Simulation summary

CsYGeS3 [P21/m]
functional: r2SCAN+rVV10
shortest Ge–S bond length: 2.30 Å
shortest Y–S bond length: 2.70 Å
shortest Cs–S bond length: 3.49 Å

ordered Hf0.5Ti0.5Cu [Pmmn]
functional: DFT-r2SCAN
bare plasma frequency ωpl: 3.41 eV
root-mean-square Fermi velocity: 3.61 ×10⁵ m/s
product of electrical resistivity ρ and carrier mean free path λ: 17.3 ×10⁻¹⁶ Ω m²
lowest plasma frequency ωp: 3.07 eV
max. plasma freq.: 3.87 eV
resistivity × MFP along the best axis: 15.4 ×10⁻¹⁶ Ω m²

MgZn6Ga12 [R-3]
functional: DFT-r2SCAN
magnesium electric field gradient (Vzz): 2.49 ×10²¹ V/m²
magnesium electric field gradient (EFG) asymmetry parameter: 0.00
absolute value of the nuclear quadrupole coupling constant of magnesium: 12.0 MHz
highest-frequency Mg NQR line: 3.60 MHz
zinc electric field gradient (Vzz): -2.12 ×10²¹ V/m²
zinc electric field gradient (EFG) asymmetry parameter: 0.98

NaCaAlH6 [F-43m]
functional: DFT-r2SCAN
CBM effective mass: 0.57 m_e

Hf3Pd12Cu [P4/mmm]
functional: DFT-r2SCAN
worst-axis ρ0λ: 35.1 ×10⁻¹⁶ Ω m²

Mg3Ni9GeC2 [P-3m1]
functional: DFT-r2SCAN
occupation n_3d per Ni atom: 8.9
band center ε_3d − EF of occupied Ni states: -2.05 eV
occupation n_4s per Ge atom: 1.5
band center ε_4s − EF of occupied Ge states: -9.93 eV
occupation n_4p per Ge atom: 3.6
band center ε_4p − EF of occupied Ge states: -4.20 eV

HfAu5 [Cmmm]
functional: DFT-r2SCAN
heat of formation: -0.27 eV per atom

RuNbO4 [I41md]
functional: DFT-r2SCAN
ruthenium electric field gradient (Vzz): 7.54 ×10²¹ V/m²
ruthenium electric field gradient (EFG) asymmetry parameter: 0.06
absolute value of the nuclear quadrupole coupling constant of ruthenium: 83.9 MHz
highest-frequency Ru NQR line: 25.1 MHz
niobium electric field gradient (Vzz): -7.57 ×10²¹ V/m²
niobium electric field gradient (EFG) asymmetry parameter: 0.30

CuCrTiS4 [Imma]
functional: DFT-r2SCAN
C44: 48.3 GPa
C55: 44.3 GPa
C66: 35.7 GPa

VCo2Ga3 [P4/mmm]
functional: DFT-r2SCAN
⟨V_Bader⟩(V): 12.4 Å³
⟨V_Bader⟩(Co): 11.9 Å³
⟨V_Bader⟩(Ga): 13.2 Å³

Y2Mo4O15 [P21/c]
functional: DFT-r2SCAN
energy separation between the two highest valence bands: 0.00 eV

La4P3Te [P63/mmc]
functional: r2SCAN+rVV10
density of states at the Fermi energy: 0.24 per eV per atom

V4Mn2Fe3 [P-3m1]
functional: DFT-r2SCAN
λ at the reflectance dip: 540 nm
reflectance at the dip: 49 %

Y6PtZn5 [Cmmm]
functional: DFT-r2SCAN
real part of the dielectric constant at a wavelength of 633 nm: 0.51
imaginary dielectric function ε2(633 nm): 15

CrVO4-type TiPO4 [Cmcm]
functional: DFT-HSE06
computed min. direct gap: 3.32 eV

Cr2PdPt6 [C2/m]
functional: DFT-r2SCAN
minimum Pt–Pt interatomic distance: 2.66 Å
shortest Cr–Pt bond length: 2.71 Å
shortest Pd–Pt bond length: 2.74 Å